Calculated properties

Calculations on Cs2TlNiOF5 (I4mm, #107) with r2SCAN+U yield an O NQCC (absolute value) of 13.1 MHz and a highest pure quadrupole resonance frequency of oxygen of 3.92 MHz.
With r2SCAN+U, we obtain for Li4NiSi2O7 (P1, #1) a CBM effective mass of 39.00 mₑ.
Calculations on Ba2ScAs2 (Ibam, #72) with HSE06 yield a max. abs. magnetic moment per Sc atom (within atomic spheres) of 0.31 μB.
Calculations on RbKTl2Br4 (P2/m, #10) with r2SCAN+rVV10 yield a shortest K–Br bond length of 3.30 Å, a shortest Tl–Br bond length of 3.30 Å and a shortest Rb–Br bond length of 3.36 Å.
With r2SCAN, we obtain for LaRh2Zn9 (I4_1/amd, #141) a number of 5d electrons per lanthanum atom in filled states of 3.0, a centre of gravity of the occupied La 5d states with respect to the Fermi energy of -2.35 eV, a number of 4f electrons per lanthanum atom in filled states of 0.2, a centre of gravity of the occupied La 4f states with respect to the Fermi energy of -1.55 eV, a number of 4d electrons per rhodium atom in filled states of 8.8 and a centre of gravity of the occupied Rh 4d states with respect to the Fermi energy of -2.40 eV.
With r2SCAN, we obtain for Pd2PtAgB (P4/mmm, #123) a worst-axis resistivity scaling figure of merit ρ_0 × λ of 65.5 ×10⁻¹⁶ Ω m².
With r2SCAN, we obtain for MnAu5Sb (P4/mmm, #123) a Drude plasma energy ħΩ_p of 5.97 eV, a Fermi-surface rms average of v_F of 8.07 ×10⁵ m/s, a ρλ of 11.9 ×10⁻¹⁶ Ω m², a minimum plasma frequency of 5.91 eV, a maximum plasma frequency of 6.09 eV and a ρλ product along the best axis of 11.7 ×10⁻¹⁶ Ω m².
With r2SCAN, we obtain for Fe6IrPt (P4/mmm, #123) a logarithmic derivative of the magnetic moment with respect to volume of 0.37 and a bulk modulus of 209 GPa.
With r2SCAN+U, we obtain for Ba2NiNbO6 (Fm-3m, #225) a shear modulus of 69.3 GPa, an elastic modulus (E) of 178 GPa, a Poisson ratio (ν) of 0.29, a mass per unit volume of 6.63 g cm⁻³, a bulk modulus of 139 GPa and a universal anisotropy of 0.99.
With r2SCAN, we obtain for La3MgIr2 (Ibam, #72) an ε_2^inter(0.5 eV) of 53, an ε_2^inter(0.75 eV) of 43, an ε_2^inter(1 eV) of 35, an ε_2^inter(1.25 eV) of 29, an ε_2^inter(1.5 eV) of 26 and an ε_2^inter(2 eV) of 10.
With r2SCAN, we obtain for Y6MgS8 (Fm-3m) an elastic modulus c11 of 207 GPa, an elastic modulus c12 of 27.0 GPa and an elastic modulus c44 of 36.7 GPa.
Calculations on KIrBeH6 (P312, #149) with r2SCAN yield a density of states effective mass for electrons of 1.4 mₑ, an effective density of states in the conduction band at 300 K of 4.2e+19 cm^-3, a splitting between the lowest and second-lowest conduction bands of 2.14 eV, an effective mass of holes of 1.5 mₑ, an effective hole mass for density of states calculations of 2.3 mₑ and a N_v at 300 K of 8.5e+19 cm^-3.
With r2SCAN, we obtain for NdPd2Si (Pnma, #62) an electronic DOS at the Fermi energy of 0.41 per eV per atom.
With r2SCAN+rVV10, we obtain for Y8Bi3SbTe4 (R-3m) a V_zz at the Bi nucleus of 3.31 ×10²¹ V/m², an EFG asymmetry parameter η at the Bi site of 0.06, a Bi NQCC (absolute value) of 33.8 MHz, a highest pure quadrupole resonance frequency of bismuth of 5.63 MHz, a V_zz at the Sb nucleus of 1.63 ×10²¹ V/m² and an EFG asymmetry parameter η at the Sb site of 0.00.
With r2SCAN+U, we obtain for jarosite-type NaV3(SO4)2(OH)6 an electron effective mass in the ab plane of 4.9 mₑ.
With r2SCAN+U+rVV10, we obtain for VCl2F (C2/m, #12) a formation energy relative to the convex hull of 0.0 meV/atom and a mass per unit volume of 3.01 g cm⁻³.